Task: estimate the DFT (r2SCAN) result for Cd₂ZnS₃ (I4/mmm).
Answer: average volume per atom 19.1 Å^3/atom